Formula & System & Method & W 5d contribution to the orbital from which the electron is removed in vertical ionisation [%] & C 2p contribution to the orbital from which the electron is removed in vertical ionisation [%] & O 2p contribution to the orbital from which the electron is removed in vertical ionisation [%] & RMS radius of the orbital vacated by vertical ionization [Å] \\
\hline
gaseous W(C2Me2)(CO)5 & name: (2-butyne)pentacarbonyltungsten & ωB97M-V//ωB97X-D3(BJ) & 54 & 25 & 17 & 2.0 \\